- Ti₃NbFe (C2/m): MACE-MPA-0 (machine-learned potential) lowest optical phonon at the zone centre (negative if imaginary) 81.33 cm⁻¹
- Ti₂Cu₃Al (Cmmm): DFT-PBEsol lowest optical phonon at the zone centre (negative if imaginary) 69.92 cm⁻¹
- AgCu₃Al₆ (P3m1): SevenNet-0 (machine-learned potential) lowest optical phonon at the zone centre (negative if imaginary) 53.27 cm⁻¹
- ScTa₂Sn₄ (I4/mmm): PET-MAD-S 1.6 (machine-learned potential) lowest optical phonon at the zone centre (negative if imaginary) -51.85 cm⁻¹
- Li2HfS2Se (C2/m): PET-OMAD-S (machine-learned potential) lowest optical phonon at the zone centre (negative if imaginary) 45.28 cm⁻¹
- CrAu3 (Pm-3m): DFT-r2SCAN lowest optical phonon at the zone centre (negative if imaginary) 80.21 cm⁻¹
- Sc₂Fe₂Al (Immm): DFT-PBEsol lowest optical phonon at the zone centre (negative if imaginary) 167.6 cm⁻¹
- C₆H₈Cl₂N₂Ni (P2/c), at 1.5 GPa: r2SCAN+rVV10 lowest optical phonon at the zone centre (negative if imaginary) 18.91 cm⁻¹
- Zr2HfWN4 (C2/m): SevenNet-l3i5 (machine-learned potential) lowest optical phonon at the zone centre (negative if imaginary) -85.73 cm⁻¹
- FeIr₂Ge (Fm3̄m): SevenNet-0 (machine-learned potential) lowest optical phonon at the zone centre (negative if imaginary) -66.22 cm⁻¹
- Zr₂TiGe₆ (C222): PET-OMat-S (machine-learned potential) lowest optical phonon at the zone centre (negative if imaginary) 77.41 cm⁻¹
- InTlCl6 (R-3): SevenNet-0 (machine-learned potential) lowest optical phonon at the zone centre (negative if imaginary) 56.84 cm⁻¹
- BaAl₂ZrO₆ (R3̄): DFT-PBEsol lowest optical phonon at the zone centre (negative if imaginary) 75.83 cm⁻¹, mean electronic relative permittivity 3.394, onset of strong absorption (10 per μm) 4.931 eV, reflectance at 589 nm 10.31 %, refractive index at 589 nm 1.946, extinction coefficient at 589 nm 0.000
- C₂₂H₁₄N₂ (P2₁/c), at 6 GPa: HSE06+D3(BJ) lowest optical phonon at the zone centre (negative if imaginary) 63.47 cm⁻¹
- Nb₄Al₃ (I4/mmm): PET-OMAD-S (machine-learned potential) lowest optical phonon at the zone centre (negative if imaginary) 84.42 cm⁻¹
- Mo₄IrRhAl₆ (P3̄m1): PET-OMAD-S (machine-learned potential) lowest optical phonon at the zone centre (negative if imaginary) 82.16 cm⁻¹